optB88-vdW run on K₃Ag₅F₈ [No. 38] (remark: doubtful: it includes the strain energy of another functional's geometry) finished: energy of mixing ΔE_mix (reference states: AgF and KF, both in space group P63/mmc) = 18.94 meV atom⁻¹